DFT results

Calculations on a neutral Na vacancy defect (Vac_Na) in cubic As1 Na1 Sr1 in #216 (supercell of 24 atoms) with r2SCAN meta-GGA yield an average nearest-neighbor outward relaxation at the defect site of 0.079 Å and a displacement d_max of the most displaced host atom of 0.082 Å.
With r2SCAN meta-GGA, we obtain for neutral In on the Se site (In_Se) (3-fold site) in tetragonal In5 Se8 in #119 (supercell of 26 atoms) an average nearest-neighbor outward relaxation at the defect site of 0.251 Å and a displacement d_max of the most displaced host atom of 0.596 Å.
With r2SCAN meta-GGA, we obtain for neutral Co on the Cu site (Co_Cu) (site 4 of 5) in orthorhombic Co2 Cu5 Ni1 in #25 (supercell of 32 atoms) an average nearest-neighbor outward relaxation at the defect site of -0.003 Å and a displacement d_max of the most displaced host atom of 0.030 Å.
With r2SCAN meta-GGA, we obtain for a neutral Se vacancy defect (Vac_Se) (next to 3 Ge and 3 Sn) in trigonal Ge1 Se1 Sn2 Te2 in #156 (supercell of 48 atoms) an average nearest-neighbor outward relaxation at the defect site of -0.103 Å and a displacement d_max of the most displaced host atom of 0.276 Å.
With r2SCAN meta-GGA, we obtain for neutral Mn on the Al site (Mn_Al) in rhombohedral Al2 Mn2 V3 in #166 (supercell of 28 atoms) (remark: doubtful: the result may have an error that comes from the set-up or the analysis) an average nearest-neighbor outward relaxation at the defect site of -0.001 Å.
Calculations on a neutral N vacancy defect (Va_N) (site 3 of 4) in monoclinic Mo5 N8 V3 in #10 (supercell of 32 atoms) with r2SCAN meta-GGA yield an average nearest-neighbor outward relaxation at the defect site of 0.030 Å and a displacement d_max of the most displaced host atom of 0.174 Å.
Calculations on a neutral W-on-Ru antisite in NbWRuCo5 in Pmm2 (32-atom cell) with r2SCAN meta-GGA yield an average nearest-neighbor outward relaxation at the defect site of 0.017 Å and a displacement d_max of the most displaced host atom of 0.063 Å.
With r2SCAN meta-GGA, we obtain for a neutral Cu vacancy defect (Vac_Cu) (next to 5 Cu, 4 Ga and 2 Sc) in monoclinic Cu6 Ga5 Sc3 in #12 (supercell of 28 atoms) an average nearest-neighbor outward relaxation at the defect site of -0.064 Å and a displacement d_max of the most displaced host atom of 0.439 Å.
Calculations on a neutral Rh vacancy in V2RhC in P63/mmc (32-atom cell) with r2SCAN meta-GGA yield an average nearest-neighbor outward relaxation at the defect site of -0.021 Å and a displacement d_max of the most displaced host atom of 0.058 Å.
With r2SCAN meta-GGA, we obtain for a neutral Nb vacancy in Zr2NbCN2 in I4/mmm (30-atom cell) an average nearest-neighbor outward relaxation at the defect site of 0.075 Å and a displacement d_max of the most displaced host atom of 0.154 Å.
Calculations on neutral Ta on the Zn site (Ta_Zn) in hexagonal Ta1 Ti2 Zn6 in #191 (supercell of 27 atoms) with r2SCAN meta-GGA yield an average nearest-neighbor outward relaxation at the defect site of 0.133 Å and a displacement d_max of the most displaced host atom of 0.142 Å.
Calculations on a neutral Cs vacancy defect (Vac_Cs) (6-fold site) in cubic Co1 Cs3 H6 in #225 (supercell of 30 atoms) with r2SCAN meta-GGA yield an average nearest-neighbor outward relaxation at the defect site of 0.029 Å and a displacement d_max of the most displaced host atom of 0.166 Å.
With GGA-PBEsol, we obtain for a neutral Ga vacancy defect (Vac_Ga) (8-fold site) in tetragonal Ga3 Mn1 in #136 (supercell of 32 atoms) an average nearest-neighbor outward relaxation at the defect site of -0.078 Å and a displacement d_max of the most displaced host atom of 0.277 Å.
With r2SCAN meta-GGA, we obtain for neutral Li on the Sn site (Li_Sn) in tetragonal F6 Li2 Sn1 in #136 (supercell of 36 atoms) an average nearest-neighbor outward relaxation at the defect site of -0.082 Å and a displacement d_max of the most displaced host atom of 0.475 Å.
Calculations on neutral Mo on the Zr site (Mo_Zr) (site 2 of 2) in triclinic Mo2 N6 Ti1 Zr3 in #2 (supercell of 36 atoms) with r2SCAN meta-GGA yield an average nearest-neighbor outward relaxation at the defect site of -0.025 Å and a displacement d_max of the most displaced host atom of 0.187 Å.
With r2SCAN+D3(BJ), we obtain for neutral Cl on the N site (Cl_N) in triclinic Cl4 N1 V1 in #2 (supercell of 36 atoms) an average nearest-neighbor outward relaxation at the defect site of 0.345 Å and a displacement d_max of the most displaced host atom of 0.420 Å.
Calculations on a neutral Ga vacancy defect (Vac_Ga) (site 2 of 3) in orthorhombic As2 Ga5 In2 Sb5 in #44 (supercell of 28 atoms) with r2SCAN meta-GGA yield an average nearest-neighbor outward relaxation at the defect site of -0.205 Å and a displacement d_max of the most displaced host atom of 0.268 Å.
Calculations on a neutral Ga vacancy defect (Vac_Ga) in tetragonal Ga2 Mo1 Ni9 in #123 (supercell of 48 atoms) with r2SCAN meta-GGA yield an average nearest-neighbor outward relaxation at the defect site of -0.037 Å and a displacement d_max of the most displaced host atom of 0.050 Å.
With GGA-PBEsol, we obtain for a neutral Ge vacancy defect (Vac_Ge) (site 3 of 7) in orthorhombic Ge13 Sn1 in #44 (supercell of 28 atoms) (remark: doubtful: a label or description may not fit the structure that was computed) an average nearest-neighbor outward relaxation at the defect site of -0.554 Å and a displacement d_max of the most displaced host atom of 1.948 Å.
Calculations on a neutral Cu vacancy defect (Vac_Cu) in monoclinic Cu1 In2 Sn2 in #15 (supercell of 30 atoms) with GGA-PBEsol yield an average nearest-neighbor outward relaxation at the defect site of -0.075 Å and a displacement d_max of the most displaced host atom of 0.129 Å.
Calculations on a neutral Nb vacancy (site 1 of 5) in TaNb14Sn in P4/mmm (32-atom cell) with r2SCAN meta-GGA yield an average nearest-neighbor outward relaxation at the defect site of -0.089 Å and a displacement d_max of the most displaced host atom of 0.090 Å.
With r2SCAN meta-GGA, we obtain for neutral In on the P site (In_P) (site 1 of 2) in trigonal In3 P1 Sb2 in #156 (supercell of 36 atoms) an average nearest-neighbor outward relaxation at the defect site of 0.151 Å and a displacement d_max of the most displaced host atom of 0.253 Å.
Calculations on neutral In on the Ag site (In_Ag) (site 3 of 4) in tetragonal Ag9 In2 Zn1 in #123 (supercell of 24 atoms) with r2SCAN meta-GGA yield an average nearest-neighbor outward relaxation at the defect site of 0.024 Å and a displacement d_max of the most displaced host atom of 0.039 Å.
With r2SCAN meta-GGA, we obtain for a neutral N vacancy defect (Vac_N) in cubic Al2 Hf6 N1 in #225 (supercell of 36 atoms) an average nearest-neighbor outward relaxation at the defect site of -0.034 Å and a displacement d_max of the most displaced host atom of 0.034 Å.